Sr₂RhBiN (P4/mmm, tetragonal) was studied in r2SCAN+rVV10, where its DOS at EF with SOC equals 0.46 per eV per atom.
Sr2IrZn6 (P-3m1) was studied in r2SCAN, where its size of the Zn NMR quadrupolar coupling CQ equals 16.1 MHz and its highest ν_NQR(Zn) equals 4.78 MHz.
Within r2SCAN, Sr₂Al₂Si₃ (C2/m, monoclinic) is found to have a number of 3p electrons per aluminum atom in filled states of 2.0, a band center ε_3p − EF of occupied Al states of -3.91 eV, a number of 3p electrons per silicon atom in filled states of 3.5 and a band center ε_3p − EF of occupied Si states of -2.04 eV.
Ac₅Mo₂O₁₂ (C2/m, monoclinic) was studied in r2SCAN+U, where its avg. Bader charge (Ac) equals 2.28 e, its avg. Bader charge (Mo) equals 2.44 e and its avg. Bader charge (O) equals -1.36 e.
La₄Ag₃ (I4/mmm, tetragonal) was studied in r2SCAN, where its number of 5d electrons per lanthanum atom in filled states equals 2.3, its band center ε_5d − EF of occupied La states equals -1.30 eV, its number of 4f electrons per lanthanum atom in filled states equals 0.1, its band center ε_4f − EF of occupied La states equals -1.19 eV, its number of 4d electrons per silver atom in filled states equals 9.7 and its band center ε_4d − EF of occupied Ag states equals -5.01 eV.
Mg₃WIr₄ (P4/mmm, tetragonal) was studied in r2SCAN (remark: metallic, and in good metals electrons carry most of the heat), where its B/G ratio equals 1.85, its longitudinal acoustic velocity equals 4.86 km/s, its transverse acoustic velocity equals 2.73 km/s, its average elastic wave velocity vm equals 3.03 km/s, its θD equals 368 K and its minimum lattice thermal conductivity κ_min equals 0.95 W/m·K.
Within r2SCAN, ScCu₄Zn (F4̄3m, cubic) is found to have an electronic DOS at the Fermi energy of 0.47 per eV per atom.
Sc₂In₃Ga₃ (Pmmm, orthorhombic) was studied in r2SCAN, where its interband imaginary permittivity ε″ at 3 eV equals 13 and its interband imaginary permittivity ε″ at 5 eV equals 7.6.